First-principles data

Q: What does TASK give for interstitial B near the interface of HfO2/SiO2 on Si(001) (model 2) (0.0 Å into the amorphous SiO2 from interface 3, the second interface of SiO2 with HfO2, bonded to 2 O at charge +3, bonded to 2 Hf + 1 O at charge -1) (remark: one site in one model; one charge is only metastable; includes a wider rearrangement of the stack; not converged with the cell's size; its depth differs with its charge; the same calculation in HSE06 missed its lab check)?
A: The Fermi energy relative to the Si VBM at which charge states +3 and +2 are equally stable is -0.25 eV.

Task: estimate the HSE06 result for interstitial O near the interface of SiO2 on Si(111) (0.7 Å into the Si from interface 2, bonded to 2 Si at charge 0, bonded to 2 Si at charge -2) (remark: one site in one model; one charge is only metastable; its rebonding leaves an atom further out short of a bond; its depth differs with its charge; this method missed its lab check).
Answer: Fermi energy relative to the Si VBM at which charge states -1 and -2 are equally stable 1.38 eV, E_C − E_t (-1/-2, Si) -0.26 eV, (-1/-2) charge transition level above the VBM of amorphous SiO₂ 5.02 eV and E_c − E(-1/-2), amorphous SiO₂ 2.45 eV

Q: What does HSE06 give for interstitial O near the interfaces of the Hf₀.₅Zr₀.₅O₂/SiO₂ stack on Si(001) (0.7 Å into the amorphous SiO2 from interface 2, the first interface of SiO2 with Hf0.5Zr0.5O2, bonded to 1 Hf + 2 Zr at charge 0, bonded to 1 Hf + 2 Si at charge -2) (remark: one site in one model; one charge is only metastable; the defect moves or rebonds away from this site; its depth differs with its charge; this method missed its lab check)?
A: The Fermi energy relative to the Si VBM at which charge states 0 and -2 are equally stable is -1.29 eV, the E_C − E_t (0/-2, Si) is 2.41 eV, the (0/-2) charge transition level above the VBM of amorphous SiO₂ is 2.19 eV, the E_c − E(0/-2), amorphous SiO₂ is 5.29 eV, the (0/-2) charge transition level above the VBM of amorphous Hf₀.₅Zr₀.₅O₂ is 1.83 eV and the E_c − E(0/-2), amorphous Hf₀.₅Zr₀.₅O₂ is 3.47 eV.

Task: estimate the HISS result for an O vacancy with added NH near the HfO₂/Si(001) interface (0.3 Å into the amorphous HfO2 from interface 1, the upper (001) face of Si against HfO2) (remark: one site in one model; one charge is only metastable; the passivant doesn't stay bonded at the defect; its rebonding leaves an atom further out short of a bond; the same calculation in HSE06 missed its lab check).
Answer: Fermi energy relative to the Si VBM at which charge states 0 and -1 are equally stable 2.94 eV

Task: estimate the HISS result for an N vacancy with added H near the Si₂N₂O/Si(001) interface (0.2 Å into the Si from interface 1) (remark: one site in one model; a metastable level in HSE06; the passivant doesn't stay bonded at the defect; includes a wider rearrangement of the stack; its depth differs with its charge; the same calculation in HSE06 missed its lab check).
Answer: Fermi energy relative to the Si VBM at which charge states +2 and +1 are equally stable 0.19 eV

Task: estimate the TASK result for interstitial H near the interfaces of the ZrO₂/SiO₂ stack on Si(001) (2.1 Å into the amorphous SiO2 from interface 2, the first interface of SiO2 with ZrO2, bonded to 1 O at charge +1, bonded to 1 Zr at charge -1) (remark: one site in one model; the same calculation in HSE06 missed its lab check).
Answer: Fermi energy relative to the Si VBM at which charge states +1 and -1 are equally stable 0.07 eV

Task: estimate the HSE06 result for La_Si near the Si₄O₅N₂/Si(001) interface (1.5 Å into the amorphous Si4O5N2 from interface 2, at a site bonded to 1 N + 3 O) (remark: one site in one model; one charge is only metastable; this method missed its lab check).
Answer: Fermi energy relative to the Si VBM at which charge states +1 and 0 are equally stable -0.28 eV, E_C − E_t (+1/0, Si) 1.41 eV, (+1/0) charge transition level above the VBM of amorphous Si₄O₅N₂ 1.98 eV and E_c − E(+1/0), amorphous Si₄O₅N₂ 4.02 eV

Q: What does TASK give for Si₃N₄/Si(111) interface with a nearby nitrogen vacancy (1.2 Å into the amorphous Si3N4 from interface 1, at a site bonded to 3 Si) (remark: one site in one model; the defect moves or rebonds away from this site; the same calculation in HSE06 missed its lab check)?
A: The Fermi energy relative to the Si VBM at which charge states +1 and -1 are equally stable is 0.59 eV.